Calculated properties

HISS predicts that the B$_{i}$ defect in monoclinic hafnia (overall spin moment 0 μB when the defect charge is +3, 1 μB when it is +2, metastable arrangement when it is +2) (remark: one charge is never the lowest (negative U); from an extrapolated curve; such barriers missed their lab check, and real ones can be far lower) has a classical capture barrier from the configuration-coordinate curves (electron capture at charge +3) of 0.01 eV and a Marcus capture barrier (electron capture at charge +3) of 0.02 eV.